DFT results

Calculations on Ti(0001) on SiC(11−20) (4H structure) with r2SCAN+rVV10 (remark: this method failed its lab check) yield a work of interfacial separation per unit area of 4.43 J m⁻², a work of adhesion Wad (at most 2γ_metal) of 4.43 J m⁻² and a wetting angle θ of 33 °. With r²SCAN, we obtain for a Hf₃W electrode on a-HfSiO₄ (remark: a learned potential made the glass) a work function of the separated electrode of 3.379 eV and an unrelaxed interfacial separation energy per unit area of 2.895 J m⁻². With r2SCAN+rVV10, we obtain for the tetragonal TiAl(101)/triclinic Mg₂V₂O₇(010) interface (remark: this method failed a lab check: work of separation) an interface separation energy of 1.98 J m⁻². With r²SCAN, we obtain for the interface between AuAl₂ and 4H-SiC(0001̄) an interfacial energy σ of 2.03 J m⁻². Calculations on La0.5Y0.5ScO3/LaScO3 on SrSnO3(001) with a dielectric-dependent hybrid with spin–orbit coupling (remark: this method failed a lab check: barrier for electrons) yield a conduction-band offset (second layer minus the first layer) of -0.053 eV. Calculations on Pnma GdAlO3(001) on P3221 SiO2(10-10) with r2SCAN+rVV10 with HSE06 band edges (remark: 4f levels left out) yield a valence-band offset (film minus the substrate) of 1.51 eV and a conduction-band offset (film minus the substrate) of 0.48 eV. Calculations on a crystalline Ag₃Ni electrode on a-ZrO₂, with 2 O/nm² at the interface with r2SCAN with HSE06 band edges (remark: a learned potential made the glass; doubtful) yield a p-type SBH of 2.799 eV. With r²SCAN, we obtain for the interface between ScSi and Si(111), with segregated In an interfacial energy σ of 1.08 J m⁻². Calculations on I-42d AgAlS2(103) on I-42d CuInS2(103) with r2SCAN+rVV10 with HSE06 band edges (remark: not checked against measurements) yield a valence-band offset (film minus the substrate) of -0.93 eV and a conduction-band offset (film minus the substrate) of 1.07 eV. Calculations on chalcopyrite-type ZnSnSb₂(100) on a cubic CdTe(100) substrate, coincidence cell 2 with HSE06 (remark: not checked against measurements) yield a valence-band offset (film minus the substrate) of 1.07 eV and a conduction-band offset (film minus the substrate) of 0.14 eV. Calculations on the interface between TiZn₂ and InGaAs₂(110) with r²SCAN yield an interfacial energy σ of 0.46 J m⁻². With r²SCAN, we obtain for the interface between YPt₂ and GaAs(001) an interfacial energy σ of 0.38 J m⁻². With r2SCAN+rVV10, we obtain for P41212 Ti5Si4(100) on P-3m1 La2O2S(0001) (remark: this method failed a lab check: work of separation) an interface separation energy of 1.88 J m⁻². With r2SCAN+rVV10, we obtain for the tetragonal Ti₅Te₄(110)/hexagonal SrAgP(101̄2) interface a closest atomic contact across the interface of 2.44 angstrom and an interface dipole of 0.44 eV. Calculations on orthorhombic GeSe(001) on a tetragonal Ga₂AsP(100) [zincblende (110)] substrate with r2SCAN+rVV10 with HSE06 band edges yield a valence-band offset (film minus the substrate) of 0.08 eV and a conduction-band offset (film minus the substrate) of -0.34 eV. Calculations on α-CaF₂(111) on an orthorhombic KCuO₂(010) substrate with r2SCAN+rVV10 with HSE06 band edges yield a valence-band offset (film minus the substrate) of -4.92 eV and a conduction-band offset (film minus the substrate) of 1.63 eV. With r²SCAN, we obtain for a largely disordered VZr electrode on a-ZrO₂ (remark: a learned potential made the glass) a work function of the separated electrode of 3.676 eV and an unrelaxed interfacial separation energy per unit area of 4.516 J m⁻². With r2SCAN+rVV10 with HSE06 band edges, we obtain for orthorhombic InGaN₂(100) [wurtzite (11-20)] on a cubic ZnSe(100) substrate a valence-band offset (film minus the substrate) of 0.21 eV and a conduction-band offset (film minus the substrate) of -0.54 eV. With r2SCAN+rVV10 with dielectric-dependent hybrid r2SCAN band edges, we obtain for orthorhombic CaSnO₃(001) on a cubic BaSnO₃(110) substrate (remark: this method missed its lab check) a valence-band offset (film minus the substrate) of -0.19 eV and a conduction-band offset (film minus the substrate) of 1.59 eV. With r2SCAN+rVV10 with HSE06 band edges, we obtain for the BN(0001) (layered boron nitride structure)–CuZn(110) interface an n-type SBH of 3.26 eV. Calculations on cubic FeS₂(100) on a tetragonal Ca₂ZnN₂(001) substrate with r2SCAN+rVV10 with HSE06 band edges yield a valence-band offset (film minus the substrate) of -1.64 eV and a conduction-band offset (film minus the substrate) of -1.00 eV. Calculations on the cubic LaMg(100)/rhombohedral LiPb(101̄1) interface with r2SCAN+rVV10 yield an interface separation energy of 1.80 J m⁻², a closest atomic contact across the interface of 3.18 angstrom and a ΔΦ (film relative to the substrate) of -1.57 eV. Calculations on substitutional Al on Ge or Si sites at the Ge/Si₀.₂₅Ge₀.₇₅(001) interface (0.79×10¹⁴ per cm²) with r²SCAN (remark: the alloy is an ordered stand-in) yield an energy to transfer the dopant from the Si₀.₂₅Ge₀.₇₅ interior to the interface of -0.13 eV and a solute segregation energy ΔE_seg referenced to a bulk-like site in Ge of 0.03 eV. Calculations on KNbO₃/Sr₀.₅Pb₀.₅HfO₃ on a (001) KTaO₃ substrate with a dielectric-dependent hybrid with spin–orbit coupling (remark: this method failed a lab check: barrier for electrons) yield a conduction-band offset (second layer minus the first layer) of 1.751 eV. With a dielectric-dependent hybrid with spin–orbit coupling, we obtain for YAl₀.₂₅In₀.₇₅O₃/KNbO₃ on a (001) SrTiO₃ substrate (remark: this method failed a lab check: barrier for electrons) a conduction-band offset (second layer minus the first layer) of -2.613 eV. Calculations on monoclinic Y₂SiO₅(111̄) on a β-Li₃Sb(111) substrate with r2SCAN+rVV10 with HSE06 band edges yield a valence-band offset (film minus the substrate) of -4.92 eV and a conduction-band offset (film minus the substrate) of 0.61 eV. With r²SCAN, we obtain for the interface between ZrZn₂ and ZnO(0001) an interfacial energy σ of -1.78 J m⁻². With HSE06, we obtain for cubic GaSb(110) on a tetragonal AlInAs₂(112) [zincblende (110)] substrate, coincidence cell 2 (remark: not checked against measurements) a valence-band offset (film minus the substrate) of 0.86 eV and a conduction-band offset (film minus the substrate) of 0.09 eV. Calculations on the cubic ScSe(100)/Chevrel-phase Mo₃Te₄(112̄0) interface with r2SCAN+rVV10 yield an interface separation energy of 0.58 J m⁻², a closest atomic contact across the interface of 2.80 angstrom and a ΔΦ (film relative to the substrate) of -2.18 eV. Calculations on Cd(0001) on Pd2Si(11−21) (Fe2P structure) with r2SCAN+rVV10 yield a work of interfacial separation per unit area of 1.77 J m⁻², a work of adhesion Wad (at most 2γ_metal) of 0.92 J m⁻², a wetting angle θ of 0 ° and a vertical distance across the interface of 2.14 angstrom. With r2SCAN+rVV10 with HSE06 band edges, we obtain for the Li-ended LiAlO₂(101) (γ-LiAlO2 structure)–Ni(001) interface an n-type SBH of 2.53 eV. Calculations on the chalcopyrite AgAlTe₂(110)/monoclinic As₂Se₃(010) interface with r2SCAN+rVV10 yield an interface separation energy of 0.28 J m⁻², a closest atomic contact across the interface of 2.46 angstrom and an interface dipole of 0.55 eV.